Simulation summary

When the (01-15) surface plane of gold gallium oxide (AuGaO2) (R-3m, rhombohedral) (terminated by a half-occupied layer of Au over O, from the bulk band edges) is calculated with hybrid DFT (HSE06), the ionization energy is 5.23 eV.
When ordered Hf0.5Zr0.5O2 (P-1, triclinic) is calculated with DFT (r2SCAN), the energy of formation is -3.77 eV/atom.
When a dilute Cu solute in Ca2RuO4 (P21/c) is calculated with DFT (r2SCAN) (remark: it replaces Ru), the heat of solution at saturation is 0.50 eV, the change of volume is 0.8 Å³ per solute atom and the solute moment is -0.5 μB.
We ran DFT (r2SCAN) on the (11-20) surface of Zn3GaAlSe6 (R3) (ending in Se (out of Zn2Se3) over Zn and, on the other side, ending in Zn2Se2 (out of Zn2Se3) over GaAlSe3) and found that its mean surface energy is 0.48 J/m², its filled surface states above valence top is 0.18 eV and its mean tensile surface stress averaged over directions is 0.1 N/m.